Formula; Symmetry; Case; Theory; Remark; Result
Cs2LiAlCl6; P-3m1; Sn atom occupying an Al lattice site, doped with 25% tin; r2SCAN50; -; "computed occupied-unoccupied gap 3.529 eV; net spin magnetisation per cell 1 μ_B; highest spin magnetic moment among all atomic sites 0.339 μ_B"
Li3IrO4; P-1; neutral O monovacancy (next to 2 Ir and 4 Li), 32 atoms/cell; GW (G0W0 from r2SCAN); -; computed occupied-unoccupied gap 1.639 eV
CdHg5Te6; P1; -; WC; -; computed occupied-unoccupied gap 0.000 eV
Sc2ZnVO6; P1; F substituting for O (site 3 of 6), 1 in 18; GW (G0W0 from r2SCAN); -; computed occupied-unoccupied gap 1.676 eV
Ba2NbIrO6; Fm-3m; Bi atom occupying a Ba lattice site, substitution level 1/8; SOGGA11-X; -; "computed occupied-unoccupied gap 0.000 eV; highest spin magnetic moment among all atomic sites 0.206 μ_B"
InAl3As2Sb2; P-4m2; neutral As-on-Al antisite defect (next to 2 As and 2 Sb), 32 atoms/cell; r2SCAN; -; computed occupied-unoccupied gap 0.143 eV
Nb2AsP; C2; Sb substituting for P (site 2 of 2), 1 in 9; PBEsol; -; computed occupied-unoccupied gap 0.000 eV
ZrTi3C2Se2; P3m1; -; r2SCAN+D3(BJ); -; computed occupied-unoccupied gap 0.000 eV
SrSn2; P-3m1; Pb atom occupying a Sn lattice site, substitution level 1/18; vdW-DF3-opt1; -; computed occupied-unoccupied gap 0.000 eV
Sn4PtS10; P-3m1; neutral Sn monovacancy (site 1 of 2), 45 atoms/cell; HSE06+D3(BJ); -; computed occupied-unoccupied gap 0.556 eV
CaSn3Se4; Cmmm; neutral Sn-on-Se antisite defect (next to 1 Ca and 5 Sn), 32 atoms/cell; rev-vdW-DF2; -; computed occupied-unoccupied gap 0.000 eV
TiAl2Br8; C2/c; Si atom occupying an Al lattice site, substitution level 1/8; HSE06+D3(BJ); -; "computed occupied-unoccupied gap 1.551 eV; net spin magnetisation per cell 7 μ_B; highest spin magnetic moment among all atomic sites 1.640 μ_B"
HfPt4S4Se6; Cm; Te substituting for Se (site 3 of 6), 1 in 12; rVV10; -; computed occupied-unoccupied gap 0.162 eV
In6N3PAs2; Cm; -; HSE03; doubtful; computed occupied-unoccupied gap 0.127 eV
CsCdVCl6; P312; -; HSE06; -; "computed occupied-unoccupied gap 2.883 eV; highest spin magnetic moment among all atomic sites 1.885 μ_B"
Fe2Ge3; P-4c2; -; PBEsol; -; computed occupied-unoccupied gap 0.101 eV
antiperovskite Ba3SnO; -; N atom occupying an O lattice site, substitution level 1/8; HSE06; -; computed occupied-unoccupied gap 0.000 eV
AgCuF6; P312; neutral Ag interstitial, 24-atom cell; r2SCAN; -; computed occupied-unoccupied gap 0.000 eV
RbCuO2; C2/c; Ba atom occupying a Rb lattice site, substitution level 1/8; DSH; -; "computed occupied-unoccupied gap 1.317 eV; net spin magnetisation per cell 1 μ_B; highest spin magnetic moment among all atomic sites 0.772 μ_B"
Mn3Al9Si; P63/mmc; -; r2SCAN+rVV10; doubtful: the moment doesn't fit the electron count, so bands are partly filled on this k-mesh; computed occupied-unoccupied gap 0.000 eV
Ga4As3Sb; Pmm2; neutral As monovacancy (site 1 of 2), 32 atoms/cell; PBEsol; -; computed occupied-unoccupied gap 0.000 eV
SiGe; C2; neutral Ge monovacancy (site 2 of 3), 30 atoms/cell; GFN1-xTB (tight binding); -; computed occupied-unoccupied gap 0.000 eV
Sn3Si5C2Ge6; P1; neutral H interstitial, 32 atoms/cell; LAK; -; computed occupied-unoccupied gap 0.000 eV
Pb4SSe2Te; P2/m; I atom occupying a Te lattice site, substitution level 1/4; LDA; -; computed occupied-unoccupied gap 0.000 eV
NbAs; I41md; Mn atom occupying an As lattice site, substitution level 1/18; r2SCAN; doubtful: the moment doesn't fit the electron count, so bands are partly filled on this k-mesh; computed occupied-unoccupied gap 0.000 eV
H2CuSe2O6; P21/c; -; LC-ωPBE; not the ground state; "computed occupied-unoccupied gap 8.733 eV; highest spin magnetic moment among all atomic sites 0.769 μ_B"
In2Ga2P3As; P1; Sn atom occupying a Ga lattice site (site 3 of 4), substitution level 1/8; HSE06; -; computed occupied-unoccupied gap 0.000 eV
gamma-InSe; R3m; Hf atom occupying an In lattice site (site 2 of 2), substitution level 1/14; rVV10; -; computed occupied-unoccupied gap 0.000 eV
Ag2MnCl5; P1; neutral Mn-on-Ag antisite defect (4-fold site), 32 atoms/cell; HSE06; -; "computed occupied-unoccupied gap 1.197 eV; net spin magnetisation per cell 22 μ_B; highest spin magnetic moment among all atomic sites 4.527 μ_B"
CdSn3Se4; R-3m; neutral Cu interstitial, 32 atoms/cell; HSE06; -; computed occupied-unoccupied gap 0.000 eV
InAlSb2; R3m; Pb atom occupying an In lattice site, -1% biaxial strain in the (0001) plane (cubic {111}), 1 in 7 substituted; LDA; -; computed occupied-unoccupied gap 0.000 eV
Hf3Zr2SSe9; P3m1; Sb atom occupying a Se lattice site (site 1 of 9), substitution level 1/36; rVV10; doubtful: the moment doesn't fit the electron count, so bands are partly filled on this k-mesh; computed occupied-unoccupied gap 0.000 eV